Computed values

| crystal | case | functional | remark | result |
|---|---|---|---|---|
| bare Ru(0001) surface | reaction Hf(NEtMe)4 → C12H31HfN4* + H* (by C-H scission; Hf(NEtMe)4 = tetrakis(ethylmethylamido)hafnium) at a full inhibitor layer of acetic acid (bound by AcOH → C2H3O2* + ½ H2; 7.6 per nm²), lateral cell area 1.57 nm², under 10 Pa of gas | transition-state theory on optB88-vdW//r2SCAN+rVV10 | not checked against measurements; from a constrained structure, not a true saddle; the inhibitors move aside, over an unknown barrier; with estimated vibrations | Arrhenius activation energy of the reaction from the adsorbed state (250 °C) 3.83 eV; log10 of the rate constant of the reaction from the adsorbed state in s⁻¹ (250 °C) -27.2; log10 of the reaction probability per collision (250 °C) -39.9 |
| bare W(110) surface | reaction Mo(NtBu)2(NMe2)2 → Mo(NtBu)2(NMe2)* + NMe2* (Mo(NtBu)2(NMe2)2 = bis(tert-butylimido)bis(dimethylamido)molybdenum) at a full inhibitor layer of 3-hexyne (bound by hexyne → C6H9* + ½ H2; 3.4 per nm²), less one molecule per cell,, lateral cell area 1.48 nm², under 10 Pa of gas | transition-state theory on r2SCAN+rVV10 | not checked against measurements; a higher saddle may lie on the way; the inhibitors move aside, over an unknown barrier; with estimated vibrations | Arrhenius activation energy of the reaction from the adsorbed state (250 °C) 3.93 eV; log10 of the prefactor of the reaction from the adsorbed state in s⁻¹ (250 °C) 9.3; log10 of the rate constant of the reaction from the adsorbed state in s⁻¹ (250 °C) -28.6; log10 of the reaction probability per collision (250 °C) -40.3 |